Calculated properties

With SevenNet-0 (machine-learned potential), we obtain for LaAuAl3 (I4mm) a cell volume per atom of 21.1 Å3/atom.
With MACE-MPA-0+D3(BJ) (machine-learned potential), we obtain for W2S3Se (Pmc21) a formation energy from the elements of -0.85 eV/atom.
With PBEsol, we obtain for MgCdSn2Se4 (Cmmm) a N(E) within ~0.2 eV of EF of 0.155 states/eV per atom.
With LAK, we obtain for antarcticite (CaH12O6Cl2) a hole eff. mass (directional harmonic avg.) of 1.827 m₀.
With PET-OMAD-S (machine-learned potential), we obtain for In4Al2Sb3As3 (Pmm2) a cell volume per atom of 29.4 Å3/atom.
Calculations on a two-dimensional (2D) nanosheet of SnHgTeSe (in-plane uniaxial ε = -0.75%, ⊥ shortest lattice translation) with PBE yield an E(ε) − E(0) of 0.397 meV atom⁻¹ and an in-plane uniaxial stress (+ tensile, − compressive) of -0.306 N/m.
With PBEsol, we obtain for ordered Ga0.125Al0.875As (P-4m2) ((001) plane strained biaxially by +3%) a calculated min. direct gap of 1.025 eV.
Calculations on MgZnO2 (R3m) with PBEsol (remark: without LO-TO splitting) yield a highest Γ-point phonon frequency of 539 cm^-1.